wurtzite GaN (space group P63mc), Zr migration by the interstitial mechanism, path: the lowest for long-range travel within one plane, charge +2; HSE06 (remark: not checked against measurements); activation energy for migration: 1.68 eV
VN (space group No. 187), Va_{V} migration, diffusion of the material's own atoms; optB86b-vdW on r²SCAN geometries (remark: not checked against measurements; activation energies built on it missed their lab check); migration barrier in all three dimensions: 2.68 eV
diamond cubic Si (space group Fd-3m), Na migration by the interstitial mechanism, path: the lowest for long-range travel, charge +1; PBEsol; activation energy for migration: 1.11 eV
hexagonal La2O3 (space group P-3m1), Hf migration by the vacancy mechanism, path: the lowest for long-range travel within one plane, on La's site, paired with a vacancy of La, charge -2; r²SCAN (remark: not checked against measurements); activation energy for migration: 1.89 eV
Al3Sc (space group Pm-3m), Pd migration by the vacancy mechanism, on Al's site, paired with a vacancy of Al; PBEsol on r²SCAN geometries (remark: not checked against measurements; activation energies built on it missed their lab check); migration barrier in all three dimensions: 1.38 eV; maximum saddle-point energy of the dopant-moving jumps, with the lowest dopant–vacancy pair as zero: 1.38 eV
TiB2 (space group No. 191), Co hopping between interstitial positions; optB86b-vdW on r²SCAN geometries (remark: not checked against measurements); barrier to migration parallel to the (001) plane: 0.21 eV; migration barrier in all three dimensions: 1.76 eV
bixbyite In2O3, S hopping between interstitial positions, path: the lowest for long-range travel, charge +2; HSE06 (remark: not checked against measurements); activation energy for migration: 1.51 eV
NiAl (space group Pm-3m), Zn migration by the vacancy mechanism, on Al's site, paired with a vacancy of Al; PBEsol on r²SCAN geometries (remark: not checked against measurements; an upper bound; activation energies built on it missed their lab check); migration barrier in all three dimensions: 2.06 eV; maximum saddle-point energy of the dopant-moving jumps, with the lowest dopant–vacancy pair as zero: 1.92 eV
Al_ad on fcc Al(331), larger supercell (135 sites), unreconstructed surface; PBEsol (remark: the same calculation in r2SCAN missed its lab check; a lower path may exist); barrier height for migration crosswise to [-110]: 0.81 eV
diffusion of the Si self-interstitial along the coincidence interface of tetragonal MoSi2(110) with Ti(0001), surface cell ratio 4:9, misorientation 0.1°, Ti strain ε1 = 2.8%, ε2 = 2.5%; RPBE (remark: the same calculation in r2SCAN missed its lab check; an idealized interface; metastable, as the host can rebuild around the defect; the defect probably lies lower away from the interface); E_m along [-111]: 0.95 eV; in-plane migration barrier perpendicular to [-111]: 0.95 eV; lowest-direction migration energy relative to bulk: 0.57 eV; migration barrier in the easiest direction minus the bulk's, plus the segregation energy: -4.02 eV
cubic Y2O3 (space group No. 206), Ge hopping between interstitial positions, path: the lowest for long-range travel, charge 0; r²SCAN (remark: not checked against measurements); activation energy for migration: 0.83 eV
C (space group No. 227), S hopping between interstitial positions, path: the lowest for long-range travel, charge 0; HSE06; activation energy for migration: 3.91 eV
wurtzite ZnO (space group P63mc), N migration by the interstitial mechanism, path: the lowest for long-range travel, charge +1; HSE06 (remark: not checked against measurements); activation energy for migration: 3.21 eV
Mo (space group No. 229), vacancy-assisted diffusion of substitutional Mn on Mo sites, path: the lowest for long-range travel; RPBE (remark: a doubtful electronic state); activation energy for migration: 1.18 eV
monoclinic ZrO2 (space group P21/c), Be migration by the interstitial mechanism, path: the lowest for long-range travel along one line, charge +2; r²SCAN (remark: not checked against measurements); activation energy for migration: 0.57 eV; slope of migration energy vs. tensile biaxial strain in the (001) plane: 13 meV/%; strain coefficient of the migration energy under uniaxial tension along [100]: -35 meV/%
CuAl2 (space group No. 140), vacancy-assisted Ta migration, on the Al sublattice, in a pair with one Al vacancy; PBEsol on r²SCAN geometries (remark: not checked against measurements; activation energies built on it missed their lab check); barrier to migration parallel to the (110) plane: 1.41 eV; upper bound on the 3D migration barrier: 3.09 eV; maximum saddle-point energy of the dopant-moving jumps, with the lowest dopant–vacancy pair as zero: 1.41 eV
the Pt adatom on Al/Pt-terminated fluorite PtAl2(110), ideal cut; r²SCAN (remark: this method missed its lab check on pure metals' adatoms; this ideal face wouldn't be stable in equilibrium); migration barrier parallel to [-110]: 2.23 eV; barrier height for migration crosswise to [-110]: 2.69 eV
diffusion of the Al vacancy along the coincidence interface of Al3Sc(111) with Ti(0001), surface cell ratio 1:4, misorientation 0°, Ti strain ε1 = -1.6%, ε2 = -1.6%; RPBE (remark: the same calculation in r2SCAN missed its lab check; an idealized interface); E_m along [10-1]: 0.98 eV; E_m along [-12-1]: 0.98 eV; lowest-direction migration energy relative to bulk: 0.08 eV; migration barrier in the easiest direction minus the bulk's, plus the segregation energy: 0.35 eV
Ta4N5 (space group No. 87), Si hopping between interstitial positions; optB86b-vdW on r²SCAN geometries (remark: not checked against measurements); migration barrier in all three dimensions: 4.61 eV; formation energy of the highest transition state for Si migration, referenced to bulk Si: 6.98 eV
TiC (space group No. 225), Mn hopping between interstitial positions; r²SCAN (remark: not checked against measurements); migration barrier in all three dimensions: 0.86 eV; formation energy of the highest transition state for Mn migration, referenced to bulk Mn: 7.15 eV
CaSi (space group No. 63), Si self-interstitial (Si_{i}); RPBE (remark: the same calculation in r2SCAN missed its lab check on diffusion in compounds; a lower path may exist); migration energy along a: 0.47 eV; diffusion activation energy Q along the a axis, defect formation plus migration, stoichiometric composition at 300 °C: 2.82 eV; migration barrier along b: 0.54 eV; Q_b (formation plus migration), stoichiometric composition at 300 °C: 2.89 eV; migration energy E_m (∥ c): 0.26 eV; c-axis diffusion activation energy Q, E_f + E_m, stoichiometric composition at 300 °C: 2.61 eV
Mo2N (space group No. 141), Co hopping between interstitial positions; HSE06 on r²SCAN geometries (remark: not checked against measurements; the host's order may not be its lowest; the perfect host can distort, which makes this less sure; a lower, rearranged form of the interstitial may be missing; a hybrid on so coarse a k-mesh is unreliable in a metal); migration barrier in all three dimensions: 1.49 eV
ZrN (space group Fm-3m), Ti migration by the vacancy mechanism, on Zr's site, paired with a vacancy of Zr; RPBE on r²SCAN geometries (remark: not checked against measurements; activation energies built on it missed their lab check); migration barrier in all three dimensions: 3.66 eV; maximum saddle-point energy of the dopant-moving jumps, with the lowest dopant–vacancy pair as zero: 3.18 eV
NbB2 (space group No. 191), Ru hopping between interstitial positions; r²SCAN (remark: not checked against measurements; the ideal crystal is unstable in this method); barrier to migration parallel to the (001) plane: 3.23 eV; upper bound on the 3D migration barrier: 3.58 eV; formation energy of the highest transition state for Ru migration, referenced to bulk Ru: 9.78 eV; energy cost of the true interstitial over the most stable form, where it replaces a host atom on its site: 3.13 eV; diffusion barrier between interstitial sites, excluding paths that rest on a host atom's site: 0.11 eV